Simulation summary

hydroxylated wz-ZnO(0001) (5.6 μ-OH nm⁻²), surface Zn atom (bonded to 3 O, and to N of the adsorbate; 0.7 Å below the adsorbate-free surface's top heavy atom) beside the adsorbed product of the step O-H* + Zr(NMe2)4 → O-Zr(NMe2)3* + HNMe2, areal coverage of 0.92 per square nanometer
functional: PBEsol ΔSCF on r²SCAN+rVV10 geometries
remark: its lab check passed, but had no case like this; the slab has an unscreened polarization field; the slab's own field lowers the top's lines by roughly 0.2 eV against the substrate's; its calibration, in a metal, may not carry over; the product may have lower forms
BE(Zn 2p3/2) relative to E_vac of the surface prior to adsorption (single-line experimental calibration): 1023.98 eV